formula & space group & case & functional & remark & result \\
\hline
an isolated pair of neutral Cl and Pb atoms & - & lowest electronic state found, spin-unrestricted & scalar-relativistic r²SCAN & - & ⟨S²⟩ value at R = 0.3 Å 0.75; ⟨S²⟩ value at R = 0.35 Å 0.75; ⟨S²⟩ value at R = 0.4 Å 0.76; ⟨S²⟩ value at R = 0.45 Å 0.76; ⟨S²⟩ value at R = 0.5 Å 3.76; ⟨S²⟩ value at R = 0.6 Å 3.75 \\
the product complex of the gas-phase ligand exchange PtCl2(CO)2 + AlH(CH3)2 → PtHCl(CO)2 + Al(CH3)2Cl & - & singlet & ωB97M-V//ωB97X-D3(BJ) & not checked against measurements & enthalpy minus the summed enthalpies of the isolated reactants, all at 298 K -230.0 kJ mol⁻¹ \\
added Sr atom in a-Si₃N₄ & - & charge +2, Fermi level at mid-gap, mean over cells' lowest sites & PBEsol on r²SCAN geometries & not checked against measurements; a learned potential made the glass; the guest binds to a flaw of the glass in some cells & heat of solution relative to bulk Sr -1.40 eV; E_sol vs. isolated Sr atom -3.21 eV \\
XeF₃⁻ + F dissociation channel of isolated XeF₄⁻ & - & - & ωB97M-V//ωB97X-D3(BJ) & not checked against measurements; unsure, as CCSD(T) disagrees & dissociation energy (T = 0 K) 1.34 eV \\
m-HfO₂ (010) slab in vacuum (P21/c, 6 cation layers) & - & with 1 × (O replaced by 2 Cl) on each face per 26 Å² cell & r²SCAN+rVV10 & not checked against measurements & modulus of the in-plane polar displacement uIP (cations relative to anions, slab centre) 0.022 Å; mid-film cation–anion polar displacement (out-of-plane magnitude) 0.000 Å \\
Cu (fcc) sigma-3 (111)[11̄0] symmetric tilt grain boundary containing Si & - & most stable site, one solute atom per 0.66 nm² & r2SCAN & - & nearest Cu neighbour distance from the Si solute 2.51 Å; Si solute charge from Bader analysis 0.09 e; Voronoi volume of the Si solute 11.3 Å³ \\
gas-phase reaction SiCl3OCH(CH2N(CH3)2)(CH3) → CH3N(CH3)CH2C(CH3)O + SiHCl3 & - & - & r²SCAN+rVV10//PBE0-D3(BJ) & not checked against measurements & ΔrH(298 K) 179.1 kJ mol⁻¹ \\
amorphous SiO₂ with 4.1×10¹⁴ OH/cm² & - & tetrakis(dimethylamido)hafnium adsorbed on a full inhibitor layer of 1,2,4-triazole (bound by triazole + OH* → C2H2N3* + H2O; 3.4 per nm²), less one molecule per cell,, 1.45 nm² cell & transition-state theory on optB88-vdW//r²SCAN+rVV10 & not checked against measurements; one patch of a glass that a learned potential made; the slab has a lower form; with estimated vibrations & Ea(molecular desorption, 250 °C) in the Arrhenius rate law 1.22 eV; log10 of the rate coefficient for molecular desorption in s⁻¹ at 150 °C 7.8; log10 of the rate coefficient for molecular desorption in s⁻¹ at 250 °C 10.6; log10 of the rate coefficient for molecular desorption in s⁻¹ at 350 °C 12.4 \\
O vacancy occupied by two H in amorphous In-Ga oxide with In:Ga = 1:2 & - & mean over sites & HSE06 + transition-state theory with r²SCAN prefactors & a learned potential made the glass; not checked against measurements; a larger cell would probably lower r2SCAN's barrier at some sites & log10 rate constant (s⁻¹) for the lowest-barrier formation of H₂ from two metal-bound H, q = 0, T = 100 °C -10.8; log10 rate constant (s⁻¹) for the lowest-barrier formation of H₂ from two metal-bound H, q = 0, T = 250 °C -3.6; log10 rate constant (s⁻¹) for the lowest-barrier formation of H₂ from two metal-bound H, q = 0, T = 400 °C 0.4 \\
the reaction 2 Ni(dmap)2(g) + SiH3CH3(g) → Ni2Si(s) + 4 CH3N(CH3)CH2C(CH3)O(g) + 3 H2(g) + CH4(g) & - & dmap: 1-dimethylamino-2-propoxide & ωB97M-V with measured sublimation enthalpies and rev-vdW-DF2's formation energy of the solid & this method missed its lab check & ΔH_rxn(298 K) -0.64 eV \\
gas-phase reaction Zr2I8 → 2 ZrI4 & - & - & ωB97M-V//PBE0-D3(BJ) & not checked against measurements & ΔHd at 298 K (dissociation) 37.3 kJ mol⁻¹ \\
4H-SiC & P6₃mc & Cl at the C position, 4H polytype, charge 0, spin 1/2, on the hexagonal site of C, about Cs symmetry, nucleus: C with 4 Si at 1.83 to 1.90 Å, 1.83 Å from the atom with the most spin & HSE06 & - & smallest-magnitude principal value of the ¹³C hyperfine tensor 19.4 MHz; middle principal component of the carbon-13 HFC tensor (ordered by magnitude) 19.6 MHz; largest-magnitude principal component of the carbon-13 HFC tensor 27.4 MHz; core contribution to A_iso(¹³C) -1.02 MHz \\
gaseous NbF & - & name: niobium monofluoride & ωB97X-D3(BJ) & - & net atomic charge of niobium in the Hirshfeld scheme 0.30 e; net atomic charge of fluorine in the Hirshfeld scheme -0.30 e; spin population (Hirshfeld) of the niobium atom 3.94; spin population (Hirshfeld) of the fluorine atom 0.06 \\
W_Ga with added F near the a-Al₂O₃/a-InGaZnO₄ interface & - & 0.5 Å into the amorphous InGaZnO4 from interface 1 & HSE06 & one site in one model; this method missed its lab check & isotropic 183W hyperfine splitting constant of the atom bearing the most spin density, in the +1 charge state 29.7 MHz \\
Si(001)-2×1 surface without adsorbates & - & gain peak (mostly the symmetric Si-H stretch of SiH3 bonded to Si) in the infrared difference spectrum (after less before, reacting groups only, field normal to the surface, 20 cm-1 line width) of the step SiH4(g) → SiH3* + H* (at the two atoms of one dimer (bare Si and bare Si)), 2.4 nm² cell & r²SCAN+rVV10 & the product may have lower forms & harmonic frequency ω 2195 cm-1 \\
free-standing 2H-MoSe₂ monolayer with an Si interstitial inside the layer & - & - & rev-vdW-DF2 & - & preferred charge state when the Fermi level lies at the middle of the band gap 0.00 e \\
step in which surface-bound Al(CH₃CH(CH₂)CH₃)2 and RhCl(CO)₂ react to leave Al(CH₃CH(CH₂)CH₃)2Cl and Rh(CO)₂ bound to the (110) face of RhAl terminated by aluminum and rhodium & - & - & harmonic transition-state theory on r²SCAN+rVV10//rev-vdW-DF2 & the same calculation in rev-vdW-DF2 missed its lab check on barriers & log10 of the site-normalized forward rate constant in s⁻¹ at unit coverages, 200 °C 7.7; log10 of the site-normalized forward rate constant in s⁻¹ at unit coverages, 300 °C 8.5; log10 of the site-normalized forward rate constant in s⁻¹ at unit coverages, 400 °C 9.1 \\
a-Si₃N₄ slab terminated by NH₂ (4.3 nm⁻²) and NH (4.3 nm⁻²) & - & reaction N-[C2H6ClSi]* + HfCl4 → N-HfCl3* + [C2H6ClSi]Cl at a full inhibitor layer of dichlorodimethylsilane (bound by SiMe2Cl2 + H* → SiC2H6Cl* + HCl; 2.6 per nm²), 1.16 nm² cell & r²SCAN+rVV10 & one patch of a glass that a learned potential made; the slab has a lower form & Bader charge of the reacting N atom at the transition state -2.13 e; Bader charge of the reacting Si atom at the transition state 2.82 e; Bader charge of the reacting Hf atom at the transition state 2.52 e; Bader charge of the reacting Cl atom at the transition state -0.71 e \\
NO adsorbate layer on the Al-terminated (110) surface of γ-TiAl & - & 1.37 nm² cell & rev-vdW-DF2 & not checked against measurements; at best metastable in rev-vdW-DF2; the program warned about an electronic state & average E_ads at 11.7 adsorbates/nm², negative for exothermic adsorption -2.65 eV \\
solid Zr(C13H14)Br2 (C13H14 has SMILES CC(C)(c1ccc[cH-]1)c1ccc[cH-]1) & - & molecular crystal, space group P21/m, 2 formula units per primitive cell & rev-vdW-DF2 & - & mass per unit volume 2.121 g/cm^3; cell edge length parallel to the unique axis 8.714 Å; lowest non-acoustic phonon frequency at the Gamma point 24 cm-1 \\
isolated neutral Al–Al diatomic system & - & lowest electronic state found, relative to the separate atoms & scalar-relativistic Hartree-Fock & not checked against measurements & E_int at R = 0.1 Å 12499.8 eV; E_int at R = 0.125 Å 8780.3 eV; E_int at R = 0.15 Å 6483.4 eV; E_int at R = 0.2 Å 3837.2 eV; E_int at R = 0.25 Å 2419.6 eV; E_int at R = 0.3 Å 1607.2 eV \\
Pt_4 on O-terminated TiN(111), O filling every site of the next N layer & - & lowest form found, unreacted with the surface & r²SCAN+rVV10 & this method missed its lab check; a larger cell may hold a lower, longer shape; rests on an intact structure that is metastable against reacting with the surface; an idealized termination & Eb/n relative to isolated adatoms (positive = attractive) 1.89 eV; energy cost of splitting off one atom as an isolated adatom 2.78 eV; formation energy per metal atom (reference: bulk metal) 2.43 eV; mean adsorption energy per atom relative to free atoms (positive = exothermic) 3.68 eV; dissociation energy into adsorbed 2-atom and 2-atom clusters 4.29 eV \\
gas-phase reaction Al(N(CH3)2)Br2 → Al(CH3NCH2)Br2 + H & - & - & rev-vdW-DF2//PBE0-D3(BJ) & not checked against measurements & ΔrH(298 K) 374.2 kJ mol⁻¹ \\
bare wurtzite ZnO(10-10) & - & surface Zn atom (bonded to 4 O; 0.8 Å below the surface's top heavy atom; one of 8 alike) & r²SCAN ΔSCF on r²SCAN+rVV10 geometries & its calibration, in a metal, may not carry over & Zn 2p3/2 core ionization energy (vacuum-level reference, calibrated using one measured peak) 1025.75 eV \\
amorphous In-Zn oxide (In:Zn = 5:1) & - & Zn atom (neighbours O at 1.98, 2.03, 2.03 and 2.09 Å; H at 1.85 Å; nearest metal Zn at 2.98 Å; 1.85 Å from the defect) at interstitial H (charge 0; as H on metal; nearest metals Zn at 1.9 Å, Zn at 2.8 Å, Zn at 3.0 Å, In at 3.0 Å and In at 3.1 Å) & HSE06 on r²SCAN geometries & a learned potential made the glass; this form is never the stable one in HSE06 & s-orbital spin population in the atom's PAW sphere -0.008 electrons; spin-up minus spin-down p occupancy of the atom's PAW sphere 0.006 electrons; d-projected spin population within the atomic PAW sphere 0.036 electrons \\
P at the Σ9 (114)[11̄0] symmetric tilt grain boundary in bcc Mo & - & 1.19 solute atoms per nm² & RPBE & the same calculation in r2SCAN missed its lab check & solute segregation energy from its most stable site in bulk Mo to the most favourable segregation site (negative for exothermic segregation) -1.92 eV \\
Al & Fm-3m & randomly placed interstitial H atoms, 2.9 per 100 lattice sites & PBEsol & - & rms displacement u_rms of atoms from their lattice sites 0.05 Å; largest principal strain against the perfect crystal at equal volume (in any cell, uncertain by up to 2 points) 0.2 %; average interstitial–Al coordination number 4 \\
gas-phase dissociative ionization e⁻ + RuEt → Ru⁺ + C2H5 + 2 e⁻ & - & - & r²SCAN-D4//ωB97X-D3(BJ) & not checked against measurements; a species has a lower, rearranged form; an atom's spin-orbit lowering may be too small & thermodynamic threshold (T = 0 K) 9.60 eV \\
a-GeS₂ & - & reaction S-S + HF → S-F + H-S of one molecule with one S-S bond, at the bond with the lowest transition state found & PBE0-D3(BJ) on r²SCAN+rVV10 geometries & barely checked against measurements; a learned potential made the glass; probably about 0.2 eV too low, to judge by coupled cluster on molecules & barrier height from the molecule's lowest-energy configuration adjacent to the bond 2.40 eV \\
amorphous InGaZnO₄ & - & In atom (bonded to 5 O; 3.96 Å from the defect) at an O vacancy (charge 0; the missing O was bonded to 2 In, 1 Ga and 1 Zn; nearest metals In at 2.1 Å, Zn at 2.2 Å, In at 2.3 Å, Ga at 2.4 Å and Zn at 3.3 Å) & r2SCAN & not checked against measurements; a learned potential made the glass; with the core hole its sign may differ & initial-state In 1s core-level shift (CLS) from the mean In binding energy in the defect-free film -0.16 eV; In 1s binding energy shift in the initial-state approximation, relative to the same atom without the defect 0.01 eV \\
Br_Se point defect in suspended monolayer GaSe & - & - & HSE06 & - & preferred charge state when the Fermi level lies at the middle of the band gap 1 e; most positive thermodynamically stable charge 1 e; lowest stable charge state -1 e \\
surface reaction SiF₄_ads → SiF₃_ads + F_ads on NiSi(010) terminated by both Ni and Si atoms (axis convention b < a < c) & - & - & r²SCAN+rVV10//rev-vdW-DF2 & the same calculation in rev-vdW-DF2 missed its lab check & activation barrier relative to the adsorbed reactant 0.70 eV; ETS − E(gas-phase reactant) 0.43 eV \\